## silicon jump along the O–Ge–O linkage, where germanium replaces Si⁴⁺, around site 8 (Si–O–Si bond angles 129° and 153°) in Si(110)–SiO2 interface model A strained by -0.1%
HSE06 (VASP, on a learned potential's structure) results
formation energy E_f relative to the atom in bulk crystalline Si: 2.31 eV
net energy change on hopping: 0.08 eV

## amorphous Pt0.50Si0.50 contact to Si with Ga substituted for Si at film site 10 (neighbours: 5 Pt, sample 3)
r2SCAN (VASP, relaxed, datasets: semicore, force limit: 0.015) results
dopant segregation energy referenced to the bulk: -0.985 eV
n-SBH change: 0.0144 eV
added volume ΔV from the dopant: 0.774 Å3